Computed values

r2SCAN+rVV10 run on (101) surface of α-cristobalite SiO2 with 4.9 Q³ silanols per nm², reaction O-H* + NbF5 → O-NbF4* + HF (first ligand exchange), lateral cell size 1.63 nm² finished: zero-point energy correction to the activation barrier from the adsorbed state = -0.03 eV, vibrational zero-point contribution to the saddle-point energy relative to the reactants at infinite separation = 0.01 eV, zero-point energy correction to the adsorption energy before reaction = 0.04 eV, ZPE correction to the reaction energy from separated reactants to separated products = -0.08 eV